Computed values

| formula | system | method | result |
|---|---|---|---|
| tantalum diselenide (TaSe₂) | free-standing 2D crystal, two layers, parallel, Se over a deeper Se | HSEsol | electronic density of states near the Fermi level (within about 0.2 eV) 0.470 states/eV per atom |
| InSb2Se | sheet | optB86b-vdW | electronic density of states near the Fermi level (within about 0.2 eV) 0.600 states/eV per atom |
| Ni₂AsSe₂ | free-standing 2D crystal, two layers, turned 180°, Se over As | r2SCAN+D3(BJ) | electronic density of states near the Fermi level (within about 0.2 eV) 0.469 states/eV per atom; bilayer binding energy 0.552 J/m^2 |
| SnGeTe2 | sheet, two layers, turned 180°, Sn over Ge | mTASK | electronic density of states near the Fermi level (within about 0.2 eV) 0.164 states/eV per atom |
| SnAsSe3 | sheet, two layers, parallel, Se over Se | BEEF-vdW | electronic density of states near the Fermi level (within about 0.2 eV) 0.605 states/eV per atom; bilayer binding energy 0.168 J/m^2 |
| TaNbCSe₂ | free-standing 2D crystal, two layers, turned 180°, Se over Nb | rev-vdW-DF2 | electronic density of states near the Fermi level (within about 0.2 eV) 0.224 states/eV per atom; bilayer binding energy 0.392 J/m^2 |
| MnSeTe | free-standing 2D crystal | HSE03 | electronic density of states near the Fermi level (within about 0.2 eV) 0.285 states/eV per atom; spin polarisation in the vicinity of the Fermi level 69.31 %; maximum site-projected spin moment 3.817 μB |
| Ni3GaTe2 | sheet, two layers, turned 180°, Te over Ga | HSE06+D3(BJ) | electronic density of states near the Fermi level (within about 0.2 eV) 0.409 states/eV per atom |
| SnZnS2 | sheet, two layers, parallel, S over S | r2SCAN+rVV10 | electronic density of states near the Fermi level (within about 0.2 eV) 0.239 states/eV per atom; bilayer binding energy 0.350 J/m^2 |
| Ni₃GeTe₂ | free-standing 2D crystal, two layers, turned 180°, Te over Te | HSE06+D3(BJ) | electronic density of states near the Fermi level (within about 0.2 eV) 0.365 states/eV per atom |
| NbSeTe | free-standing 2D crystal | r2SCAN+D3(BJ) | electronic density of states near the Fermi level (within about 0.2 eV) 0.996 states/eV per atom |
| Mn₂SSe₂ | free-standing 2D crystal, two layers, turned 180°, Se over S | rVV10 | electronic density of states near the Fermi level (within about 0.2 eV) 0.497 states/eV per atom; spin polarisation in the vicinity of the Fermi level 25.87 %; maximum site-projected spin moment 3.723 μB; bilayer binding energy 0.456 J/m^2 |
| Co₂AsTe₂ | free-standing 2D crystal, two layers, turned 180°, Te over Co | r2SCAN+rVV10 | electronic density of states near the Fermi level (within about 0.2 eV) 0.474 states/eV per atom; bilayer binding energy 0.374 J/m^2 |
| NiTe | sheet, two layers, parallel, Te over a deeper Te | DFT (LDA) | electronic density of states near the Fermi level (within about 0.2 eV) 0.798 states/eV per atom |
| ferrous chloride (FeCl₂) | free-standing 2D crystal | r2SCAN+rVV10 | electronic density of states near the Fermi level (within about 0.2 eV) 0.721 states/eV per atom; spin polarisation in the vicinity of the Fermi level -100 %; maximum site-projected spin moment 3.611 μB |
| cobalt(II) selenide (CoSe) | free-standing 2D crystal, two layers, parallel, Se over a hollow | rVV10 | electronic density of states near the Fermi level (within about 0.2 eV) 1.048 states/eV per atom; bilayer binding energy 0.415 J/m^2 |